First-principles data

[GGA-PBE] RuNiSi4 (P4/mmm), Mn substituting for Ru, 1 in 4: energy of substitution = 0.59 eV
[vdW-DF-C09] 6R-CaSi2: DOS near EF (about ±0.4 eV) = 0.181 states/eV per atom